First-principles data

When Cs2NaInBr6 (Fm-3m) is calculated with r²SCAN+rVV10, the ΔEf is -1.6 eV/atom.
When Au5RhZr2 (P4mm) (treated as non-magnetic) is calculated with r2SCAN, the ΔEf is -0.5 eV/atom.
When CoZrAs (Pnma) is calculated with r2SCAN, the ΔEf is -0.9 eV/atom.
When YNaSi4 (I-4m2) is calculated with r2SCAN, the ΔEf is -0.3 eV/atom.
When VO (Fm-3m) is measured, the formation enthalpy is -100 kcal/mol (298 K). We ran r2SCAN on rock-salt VO (Fm-3m) (no spin) and found that its ΔEf is -1.6 eV/atom.
When Sn2Ta (Fddd) is calculated with LDA, the ΔEf is -0.1 eV/atom.
We ran r2SCAN on Mo2ThSi2C (P4/mmm) and found that its ΔEf is -0.5 eV/atom.
We ran r²SCAN+rVV10 on Pb3K2I8 (C2/m) and found that its ΔEf is -1.0 eV/atom.
We ran r2SCAN on NaSbClF3 (Pbca) and found that its ΔEf is -2.4 eV/atom.
We ran r²SCAN+rVV10 on Y5BS4 (I4/m) and found that its ΔEf is -2.0 eV/atom.
Measurements on WB (α, tetragonal Bg α-MoB-type, I41/amd) find a formation enthalpy of -63 kJ/mol (298 K). We ran r2SCAN on orthorhombic tungsten monoboride (treated as non-magnetic) and found that its ΔEf is -0.4 eV/atom.
When spinel CrLiGeO4 (Imma) is calculated with r²SCAN+U+rVV10, the ΔEf is -2.2 eV/atom.
Experiment gives FeSi2 (Cmce) a formation enthalpy of -18.6 kcal/mol (298 K). We ran r2SCAN on iron disilicide (FeSi2) (Cmce) (treated as non-magnetic) and found that its ΔEf is -0.3 eV/atom.
When dirubidium oxalate (Rb2C2O4) (Pbam) is calculated with r²SCAN+rVV10, the ΔEf is -1.7 eV/atom.
When In28Ga3AlO48 (P-1) is calculated with r2SCAN, the ΔEf is -1.9 eV/atom.
We ran r2SCAN on Zr2HfO (Pnna) and found that its ΔEf is -1.5 eV/atom.